First-principles data

Formula; Symmetry; Theory; Remark; Result
KIBr2; R-3m; PBEsol+D4; -; "stiffness matrix element C13 7.90 GPa; stiffness matrix element C33 20.55 GPa; stiffness matrix element C44 7.57 GPa; Poisson's ratio (Hill) 0.381; v_L (polycrystal) 2.097 km/s; aggregate shear-wave velocity V_S 0.919 km/s"
Ba2LuO3Cl; P4/nmm; DFT (PBEsol); -; "stiffness matrix element C13 41.02 GPa; stiffness matrix element C33 105.2 GPa; stiffness matrix element C44 27.00 GPa; Poisson's ratio (Hill) 0.285; v_L (polycrystal) 4.301 km/s; aggregate shear-wave velocity V_S 2.358 km/s"
hexagonal NbAl; P6̄m2, No. 187; r2SCAN meta-GGA; -; "stiffness matrix element C13 73.87 GPa; stiffness matrix element C33 307.8 GPa; stiffness matrix element C44 87.96 GPa; Poisson's ratio (Hill) 0.311; v_L (polycrystal) 6.339 km/s; aggregate shear-wave velocity V_S 3.322 km/s"
AgLaTe2; R-3m; optB88-vdW; -; "stiffness matrix element C13 39.56 GPa; stiffness matrix element C33 61.56 GPa; stiffness matrix element C44 12.40 GPa; Poisson's ratio (Hill) 0.377; v_L (polycrystal) 3.201 km/s; aggregate shear-wave velocity V_S 1.422 km/s"
tetragonal BeOsSi; I4mm, No. 107; DFT (PBEsol); -; "stiffness matrix element C13 120.7 GPa; stiffness matrix element C33 578.8 GPa; stiffness matrix element C44 221.4 GPa; Poisson's ratio (Hill) 0.186; v_L (polycrystal) 6.841 km/s; aggregate shear-wave velocity V_S 4.251 km/s"
tetragonal Ti₃RuCd₂; P4/mmm, No. 123; DFT (PBEsol); -; "stiffness matrix element C13 112.5 GPa; stiffness matrix element C33 127.9 GPa; stiffness matrix element C44 70.72 GPa; maximum local spin moment 0.532 μ_B; Poisson's ratio (Hill) 0.331; v_L (polycrystal) 4.973 km/s"
tetragonal BaMnP; P4/nmm, No. 129; HSE06 hybrid DFT; doubtful: it relaxed to a cell whose proportions differ from the given one's by over 8%; "stiffness matrix element C13 9.72 GPa; stiffness matrix element C33 28.29 GPa; stiffness matrix element C44 6.69 GPa; maximum local spin moment 4.315 μ_B; Poisson's ratio (Hill) 0.241"
tetragonal Sr₅EuMg₂Ag₄; I4/mmm, No. 139; r2SCAN meta-GGA; -; "stiffness matrix element C13 21.58 GPa; stiffness matrix element C33 34.45 GPa; stiffness matrix element C44 16.08 GPa; maximum local spin moment 6.994 μ_B; Poisson's ratio (Hill) 0.296; v_L (polycrystal) 3.068 km/s"
trigonal CsNaAg₂Te₂; P3̄m1, No. 164; DFT (PBEsol); -; "stiffness matrix element C13 18.72 GPa; stiffness matrix element C33 26.07 GPa; stiffness matrix element C44 13.49 GPa; Poisson's ratio (Hill) 0.280; v_L (polycrystal) 2.895 km/s; aggregate shear-wave velocity V_S 1.602 km/s"
NaGaS2; P-3m1; WC; -; "stiffness matrix element C13 22.37 GPa; stiffness matrix element C33 104.3 GPa; stiffness matrix element C44 24.71 GPa; Poisson's ratio (Hill) 0.270; v_L (polycrystal) 5.362 km/s; aggregate shear-wave velocity V_S 3.008 km/s"
tetragonal Ba₂Ag; I4/mmm, No. 139; HSE06 hybrid DFT; -; "stiffness matrix element C13 7.01 GPa; stiffness matrix element C33 27.03 GPa; stiffness matrix element C44 8.84 GPa; Poisson's ratio (Hill) 0.229; v_L (polycrystal) 2.414 km/s; aggregate shear-wave velocity V_S 1.432 km/s"
RbBrF; I4/mmm; DFT (PBEsol); -; "stiffness matrix element C13 12.12 GPa; stiffness matrix element C33 66.63 GPa; stiffness matrix element C44 4.20 GPa; Poisson's ratio (Hill) 0.325; v_L (polycrystal) 2.907 km/s; aggregate shear-wave velocity V_S 1.482 km/s"
tetragonal Pt₂AuIn; P4/mmm, No. 123; r2SCAN meta-GGA; -; "stiffness matrix element C13 165.7 GPa; stiffness matrix element C33 255.1 GPa; stiffness matrix element C44 76.13 GPa; Poisson's ratio (Hill) 0.352; v_L (polycrystal) 3.973 km/s; aggregate shear-wave velocity V_S 1.897 km/s"
rhombohedral RbIrS₂; R3̄m, No. 166; optB88-vdW; -; "stiffness matrix element C13 44.14 GPa; stiffness matrix element C33 95.46 GPa; stiffness matrix element C44 40.15 GPa; Poisson's ratio (Hill) 0.260; v_L (polycrystal) 4.470 km/s; aggregate shear-wave velocity V_S 2.545 km/s"
tetragonal Pt₂RhAl; P4/mmm, No. 123; HSE06 hybrid DFT; -; "stiffness matrix element C13 186.9 GPa; stiffness matrix element C33 361.3 GPa; stiffness matrix element C44 145.5 GPa; Poisson's ratio (Hill) 0.293; v_L (polycrystal) 5.199 km/s; aggregate shear-wave velocity V_S 2.811 km/s"
rhombohedral BaPtZnIn; R3m, No. 160; HSE06 hybrid DFT; -; "stiffness matrix element C13 30.91 GPa; stiffness matrix element C33 65.92 GPa; stiffness matrix element C44 10.39 GPa; Poisson's ratio (Hill) 0.353; v_L (polycrystal) 3.085 km/s; aggregate shear-wave velocity V_S 1.470 km/s"
rhombohedral Ca₃Zn₃BiAs₂H₃; R3, No. 146; DFT (PBEsol); -; "stiffness matrix element C13 25.92 GPa; stiffness matrix element C33 67.34 GPa; stiffness matrix element C44 35.26 GPa; Poisson's ratio (Hill) 0.237; v_L (polycrystal) 4.317 km/s; aggregate shear-wave velocity V_S 2.536 km/s"
rhombohedral Cd₄ZnSTe₄; R3m, No. 160; DFT (PBEsol); -; "stiffness matrix element C13 30.80 GPa; stiffness matrix element C33 78.12 GPa; stiffness matrix element C44 13.59 GPa; Poisson's ratio (Hill) 0.343; v_L (polycrystal) 3.418 km/s; aggregate shear-wave velocity V_S 1.672 km/s"
tetragonal BaZnTiSe₄; P4/nbm, No. 125; DFT (PBEsol); -; "stiffness matrix element C13 16.34 GPa; stiffness matrix element C33 69.80 GPa; stiffness matrix element C44 15.50 GPa; Poisson's ratio (Hill) 0.270; v_L (polycrystal) 3.321 km/s; aggregate shear-wave velocity V_S 1.864 km/s"
MnRu4Ga3; R-3m; DFT (PBEsol); not the ground state; "stiffness matrix element C13 146.8 GPa; stiffness matrix element C33 413.6 GPa; stiffness matrix element C44 102.3 GPa; maximum local spin moment 2.571 μ_B; Poisson's ratio (Hill) 0.297; v_L (polycrystal) 6.049 km/s"
tetragonal Cs₂MgGeTe₄; I4̄2m, No. 121; DFT (PBEsol); -; "stiffness matrix element C13 7.47 GPa; stiffness matrix element C33 47.67 GPa; stiffness matrix element C44 6.73 GPa; Poisson's ratio (Hill) 0.295; v_L (polycrystal) 2.385 km/s; aggregate shear-wave velocity V_S 1.286 km/s"
SrLa2Te2F4; I4/mmm; HISS; -; "stiffness matrix element C13 50.76 GPa; stiffness matrix element C33 97.36 GPa; stiffness matrix element C44 42.31 GPa; Poisson's ratio (Hill) 0.265; v_L (polycrystal) 4.561 km/s; aggregate shear-wave velocity V_S 2.581 km/s"
tetragonal MgPd₂Cu; P4/mmm, No. 123; DFT (PBEsol); -; "stiffness matrix element C13 113.8 GPa; stiffness matrix element C33 186.3 GPa; stiffness matrix element C44 87.66 GPa; direction-averaged Drude plasma frequency 5.213 eV; in-plane Drude plasma frequency 5.455 eV; c-axis Drude plasma frequency 4.691 eV"
tetragonal NbWMo₂; P4/mmm, No. 123; DFT (PBEsol); -; "stiffness matrix element C13 164.2 GPa; stiffness matrix element C33 475.5 GPa; stiffness matrix element C44 100.2 GPa; Poisson's ratio (Hill) 0.306; v_L (polycrystal) 5.912 km/s; aggregate shear-wave velocity V_S 3.127 km/s"